DFT (r2SCAN) predicts that interstitial F at the In0.5Al0.5As/InP(001) interface (areal density 0.72 × 10¹⁴ cm⁻²) has an E_seg (relative to bulk InP) of -0.48 eV and an E_seg (relative to bulk In0.5Al0.5As) of 0.01 eV.

r2SCAN+rVV10 gives Pm-3m ScPd3 (111) on a R-3c TeO3 (0001) substrate a shortest interatomic distance across the interface of 1.96 angstrom and a potential step due to the interface dipole of -3.80 eV.

r2SCAN+rVV10 predicts that Cu (111) bonded to Ta-terminated Ta2N (10−11) has an interfacial cleavage energy of 3.81 J/m², a work of adhesion Wad (at most 2γ_metal) of 3.71 J/m², a θc of 0 degrees and an interfacial spacing d of 1.70 angstrom.

r2SCAN+rVV10 gives I4/mmm SrO2(001) on Pm-3m KTaO3(100) a work of separation (WoS) of 0.30 J/m², a shortest interatomic distance across the interface of 2.61 angstrom and a potential step due to the interface dipole of 0.80 eV.

r2SCAN+rVV10 with HSE06 band edges predicts that R3c BiAlO3(11-20) on Fm-3m PbS(110) has a valence band offset Ev(BiAlO3) − Ev(PbS) of -2.10 eV.

dielectric-dependent PBE0 predicts that amorphous Nb0.7Hf0.3O2.35 on GaN (remark: a learned potential made the glass) has a computed Eg of the dielectric of 5.540 eV.

r2SCAN+rVV10 gives W (110) bonded to B-terminated MgB2 (0001) (remark: this method failed its lab check) an interfacial cleavage energy of 6.20 J/m², a work of adhesion Wad (at most 2γ_metal) of 6.20 J/m² and a θc of 54 degrees.

DFT (r2SCAN) gives Cl as an interstitial at the interface of CoSi2(001) on Si0.5Ge0.5(001) (0.81×10¹⁴ per cm²) (remark: an idealized interface; this method failed its lab check) a ΔΦBn (doped − undoped) of -0.01 eV.

r2SCAN+rVV10 gives R-3m NaLuS2 (0001) on a Pnnm InS (010) substrate a work of separation (WoS) of 0.30 J/m², a shortest interatomic distance across the interface of 2.89 angstrom and a potential step due to the interface dipole of -1.70 eV.

r2SCAN+rVV10 with HSE06 band edges gives the TaC (100)/ML antimonene contact (remark: this method failed a lab check: a barrier's change between two contacts, against spectra) an electron barrier height of 0.528 eV and a hole barrier height of 0.942 eV.

r2SCAN+rVV10 predicts that Ag (111) bonded to Si2N2O (010) has an interfacial spacing d of 1.92 angstrom.

hybrid DFT (HSE06) predicts that In in place of Si at the interface of C54-TiSi2(311) on Si(111) (1.3×10¹⁴ per cm²) (remark: an idealized interface; the same calculation in r2SCAN failed its lab check) has a ΦBn of 0.50 eV and a hole Schottky barrier height of 0.65 eV.